Calculations on NaSiO2(OH) (space group P1) with r2SCAN+rVV10 yield a stabilisation energy of the polar phase relative to the non-polar reference of 37.4 meV per atom and a barrier height ΔE for switching the polarization from +P to −P of 237.5 meV per atom.